We ran RPBE ΔSCF on r²SCAN+rVV10 geometries on a Cl atom (bonded to 4 Cu of the surface) of reacted MoO2Cl2 (split into ClMoO2 (on Cu) and Cl (on Cu)) on clean Cu(100) (coverage 0.99 per nm²) (remark: its lab check passed, but had no case like this; other products may be lower) and found that its chlorine 2p3/2 electron binding energy below the Fermi level after calibration against a single experimental peak is 198.76 eV.

When a Cl atom (bonded to 3 Ru of the surface) of the adsorbed product of the step TaCl5 → TaCl4* + Cl* on clean Ru(0001) (coverage 0.99 per nm²) is calculated with RPBE ΔSCF on r²SCAN+rVV10 geometries (remark: its lab check passed, but had no case like this; the product may have lower forms), the chlorine 2p3/2 electron binding energy below the Fermi level after calibration against a single experimental peak is 198.90 eV.

We ran r²SCAN ΔSCF on r²SCAN+rVV10 geometries on a Cl atom (bonded to Mo) of intact adsorbed MoO2Cl2 on bare monoclinic HfO2(001) (coverage 0.95 per nm²) (remark: its lab check passed, but had no case like this; the surface is metastable, as it has a lower form; partly dissociated, with a bond stretched by over 18%; at best metastable, as a reacted form is lower; a bond of the surface opens) and found that its Cl 2p3/2 BE (vs. E_vac of the adsorbate-free surface, one-point calibration to experiment) is 203.85 eV.

When a Cl atom (bonded to Al; one of 3 alike) of intact adsorbed AlCl3 on (0001) face of low quartz (α-SiO2), terminated by geminal silanols at 9.7 per nm² (coverage 0.70 per nm²) is calculated with r²SCAN ΔSCF on r²SCAN+rVV10 geometries (remark: its lab check passed, but had no case like this), the Cl 2p3/2 BE (vs. E_vac of the adsorbate-free surface, one-point calibration to experiment) is 204.76 eV.